Computed values

r²SCAN+rVV10 run on BiFeO (space group P2/c), neutral O vacancy finished: vacancy-induced change in total magnetic moment = 0.42 μ_B
r²SCAN+U run on BiTiNbO6 (space group Pna2_1), neutral oxygen vacancy finished: vacancy-induced change in total magnetic moment = 0.00 μ_B
r2SCAN meta-GGA run on Tb2Ir2Ga (space group C2/c), neutral terbium vacancy (remark: 4f moments left out) finished: vacancy-induced change in total magnetic moment = 0.00 μ_B
r2SCAN meta-GGA run on BaHfN2 (space group P4/nmm), neutral hafnium vacancy finished: vacancy-induced change in total magnetic moment = 2 μ_B
r²SCAN+rVV10 run on AgGaTe2 (space group I-42d), neutral Ga vacancy finished: vacancy-induced change in total magnetic moment = 0.00 μ_B
r²SCAN+rVV10 run on ordered Mg0.5Cd0.5Te (space group P-4m2), neutral cadmium vacancy finished: vacancy-induced change in total magnetic moment = 1.98 μ_B
r²SCAN+rVV10 run on ordered Mg0.75Cd0.25S (space group I-42m), neutral cadmium vacancy finished: vacancy-induced change in total magnetic moment = 2 μ_B
r2SCAN meta-GGA run on A15 Mo3Ge (space group Pm-3n), neutral molybdenum vacancy finished: vacancy-induced change in total magnetic moment = 0.00 μ_B
r²SCAN+rVV10 run on SbSiTe3 (space group R-3), neutral Si vacancy finished: vacancy-induced change in total magnetic moment = 0.00 μ_B
r2SCAN meta-GGA run on TbPtSn (space group P-62m), neutral Tb vacancy (remark: 4f moments left out) finished: vacancy-induced change in total magnetic moment = 0.00 μ_B
r2SCAN meta-GGA run on Sr7Os4O19 (space group C2/m), neutral O vacancy finished: vacancy-induced change in total magnetic moment = 1.11 μ_B
r2SCAN meta-GGA run on V2Os3Al (space group P4/mmm), neutral Al vacancy finished: vacancy-induced change in total magnetic moment = 0.00 μ_B
r²SCAN+U run on Mn4Ta2O9 (space group P-3c1), neutral oxygen vacancy finished: vacancy-induced change in total magnetic moment = 0.00 μ_B
r2SCAN meta-GGA run on Tm4As3Se (space group I4/mmm), neutral selenium vacancy (remark: 4f moments left out) finished: vacancy-induced change in total magnetic moment = 0.00 μ_B
r2SCAN meta-GGA run on HfMnFe4 (space group F-43m), neutral iron vacancy finished: vacancy-induced change in total magnetic moment = 1.81 μ_B
r2SCAN meta-GGA run on LaPtInH2 (space group P6_3/mmc), neutral lanthanum vacancy finished: vacancy-induced change in total magnetic moment = 0.00 μ_B
r2SCAN meta-GGA run on Hf3GeO8 (space group I-42m), neutral oxygen vacancy finished: vacancy-induced change in total magnetic moment = 0.00 μ_B
r²SCAN+rVV10 run on KAg3Te2 (space group C2/m), neutral silver vacancy finished: vacancy-induced change in total magnetic moment = 0.00 μ_B
r2SCAN meta-GGA run on tetragonal barium titanate (space group P4mm), neutral oxygen vacancy finished: vacancy-induced change in total magnetic moment = 0.00 μ_B
r2SCAN meta-GGA run on rock-salt lanthanum monoselenide, neutral lanthanum vacancy finished: vacancy-induced change in total magnetic moment = 0.00 μ_B
r²SCAN+U run on V2P3O10 (space group P2_1/m), neutral vanadium vacancy finished: vacancy-induced change in total magnetic moment = 3 μ_B
r2SCAN meta-GGA run on PbTcO3 (space group Fd-3m), neutral O vacancy finished: vacancy-induced change in total magnetic moment = 1.77 μ_B
r2SCAN meta-GGA run on CuAu-ordered GaAlAs2 (space group P-4m2), neutral Ga vacancy finished: vacancy-induced change in total magnetic moment = 2.69 μ_B
r2SCAN meta-GGA run on chalcopyrite ZnSiAs2 (space group I-42d), neutral Zn vacancy finished: vacancy-induced change in total magnetic moment = 0.00 μ_B
r2SCAN meta-GGA run on Sc4CuS2 (space group Cmcm), neutral copper vacancy finished: vacancy-induced change in total magnetic moment = 0.00 μ_B
HSE06 hybrid DFT run on Na2TiTeO6 (space group R3), neutral oxygen vacancy finished: vacancy-induced change in total magnetic moment = 0.00 μ_B
r2SCAN meta-GGA run on SrMnN2 (space group P2_1/c), neutral nitrogen vacancy finished: vacancy-induced change in total magnetic moment = 1 μ_B
r2SCAN meta-GGA run on CsVN2 (space group Fd-3m), neutral nitrogen vacancy finished: vacancy-induced change in total magnetic moment = 0.00 μ_B
r2SCAN meta-GGA run on Tb2Ir2In (space group C2/c), neutral terbium vacancy (remark: 4f moments left out) finished: vacancy-induced change in total magnetic moment = 0.00 μ_B
r2SCAN meta-GGA run on Ba2MnB6O12 (space group R-3), neutral oxygen vacancy finished: vacancy-induced change in total magnetic moment = 0.00 μ_B
r²SCAN+rVV10 run on wurtzite-stannite Cu2CdSiS4, neutral sulfur vacancy finished: vacancy-induced change in total magnetic moment = 0.00 μ_B
r2SCAN meta-GGA run on ZrSn2O6 (space group P-31m), neutral zirconium vacancy finished: vacancy-induced change in total magnetic moment = 0.00 μ_B